First-principles data

| crystal | system | functional | remark | result |
|---|---|---|---|---|
| initially unpassivated In0.5Ga0.5As(110) with chlorine adsorbed to an areal density of 16.5 atoms/nm² | reaction 1/2 Cl2(g) → Cl(surface), 1.46 nm² cell | r²SCAN+rVV10 | this method missed its lab check on metals; a rebuilt layer, which a real surface needn't reach; the alloy is an ordered stand-in | cumulative average reaction energy up to this coverage, starting from zero -1.59 eV; coverage-averaged reaction energy, 12.3 nm⁻² → this coverage -1.34 eV |
| initially clean GaN(10-10) with 4.1 nm⁻² of N replaced, each by 3 F | reaction N(surface) + 3/2 F2(g) → 3 F(surface) + 1/2 N2(g), 0.99 nm² cell | HSE06//r²SCAN+rVV10 | not checked against measurements | cumulative average reaction energy up to this coverage, starting from zero -10.80 eV |
| S-covered Cu(100) at a coverage of 11.8 S atoms/nm², starting from the clean surface | reaction H2S(g) → S(surface) + H2(g), 1.01 nm² cell | rev-vdW-DF2//r²SCAN+rVV10 | r2SCAN+rVV10 missed its lab check; a rebuilt layer, which a real surface needn't reach | cumulative average reaction energy up to this coverage, starting from zero -0.89 eV |
| fluorinated anatase TiO2(001), with 4.7 terminal F per nm², after adsorbing 3.1 HF per nm² | reaction HF(g) → HF(surface, split or whole), 1.28 nm² cell | r²SCAN+rVV10 | not checked against measurements; a rebuilt layer, which a real surface needn't reach | cumulative average reaction energy up to this coverage, starting from zero -1.35 eV; coverage-averaged reaction energy, 1.6 nm⁻² → this coverage -1.35 eV |
| initially bare Si(111), with adatoms and rest atoms (2×2), after adsorbing 2.0 HF per nm² | reaction HF(g) → HF(surface, split or whole), 1.53 nm² cell | r²SCAN+rVV10 | this method missed its lab check on metals; a rebuilt layer, which a real surface needn't reach | cumulative average reaction energy up to this coverage, starting from zero -3.22 eV; coverage-averaged reaction energy, 0.7 nm⁻² → this coverage -3.22 eV |
| hydroxylated α-Al2O3(1-102), with 4.1 terminal OH and 4.1 bridging OH per nm², after adsorbing 6.6 HF per nm² | reaction HF(g) → HF(surface, split or whole), 1.22 nm² cell | HSE06//r²SCAN+rVV10 | not checked against measurements; a rebuilt layer, which a real surface needn't reach; the starting surface has a lower form | cumulative average reaction energy up to this coverage, starting from zero -1.69 eV; coverage-averaged reaction energy, 4.9 nm⁻² → this coverage -0.97 eV |
| F-covered CoSi2(111), Si-Co-Si trilayer terminated (3.6 F per nm², starting from the bare surface) | reaction HF(g) → F(surface) + 1/2 H2(g), 1.10 nm² cell | r²SCAN+rVV10 | not checked against measurements | cumulative average reaction energy up to this coverage, starting from zero -1.53 eV |
| H-terminated 4H-SiC(0001) (one H per top Si) with 6.1 H per nm² replaced by I | reaction H(surface) + HI(g) → I(surface) + H2(g), 0.98 nm² cell | rev-vdW-DF2//r²SCAN+rVV10 | r2SCAN+rVV10 missed its lab check on metals; on the hexagonally stacked one of this polytype's two terraces | cumulative average reaction energy up to this coverage, starting from zero -0.43 eV; coverage-averaged reaction energy, 3.1 nm⁻² → this coverage -0.04 eV |